Simulation summary

| Crystal | System | Theory | Remark | σ$_{peak}$ (O K-edge absorption, 1st of 3 peaks) [Mb] | O K-edge XAS peak cross-section (peak 2 of 3) [Mb] | O K-edge absorption cross section at the 3rd of 3 peaks [Mb] |
|---|---|---|---|---|---|---|
| amorphous phase of InGaZnO$_{4}$ (3 K/ps quench) | O atom (neighbours In at 2.07 Å (which has 6 O), In at 2.10 Å (5 O), In at 2.18 Å (5 O)), pristine, quenched model 2, 1 eV broadening, energies calibrated against the measured ZnO peak | r2SCAN with half a core hole | not checked against measurements; a learned potential made the glass | 1.07 | 0.96 | 0.92 |